Computed values

Calculations on BiSr₂H in P4/nmm with r2SCAN+rVV10 yield a net magnetic moment of 0.00 μB/atom. Calculations on YLiTe₂ in Pnma with r2SCAN yield a net magnetic moment of 0.00 μB/atom. With PBE, we obtain for NpIr2Si2 in I4/mmm a net magnetic moment of 0.00 μB/atom. With r2SCAN, we obtain for Cu₃EuO₄ in Pm3̄n a net magnetic moment of 0.00 μB/atom. With optB86b-vdW, we obtain for LuOCl in R-3m a net magnetic moment of 0.00 μB/atom. With r2SCAN+rVV10, we obtain for AgCs₄I₃ in Pm3̄m a net magnetic moment of 0.00 μB/atom. With r2SCAN, we obtain for CaBa₃Se₄ in P3m1 a net magnetic moment of 0.00 μB/atom. Calculations on Rh5B2 in C2/c with r2SCAN yield a net magnetic moment of 0.00 μB/atom. Calculations on V2MnFe in Fm-3m with r2SCAN yield a net magnetic moment of 0.25 μB/atom. With r2SCAN, we obtain for RbAlTiO4 in P63 a net magnetic moment of 0.00 μB/atom. With r2SCAN, we obtain for PaGaCl₆ in R3 a net magnetic moment of 0.00 μB/atom. Calculations on WMnCl₅ in C222₁ with r2SCAN+U+rVV10 yield a net magnetic moment of 0.00 μB/atom. With r2SCAN+U+rVV10, we obtain for NiKO₂ in C2/m a net magnetic moment of 0.00 μB/atom. Calculations on PdFeLiF₆ in P312 with r2SCAN+U yield a net magnetic moment of 0.00 μB/atom. With r2SCAN+rVV10, we obtain for MgLiC₂N in P6₃mc a net magnetic moment of 0.00 μB/atom. Calculations on Hg2GeSe4 in I-4 with r2SCAN yield a net magnetic moment of 0.00 μB/atom.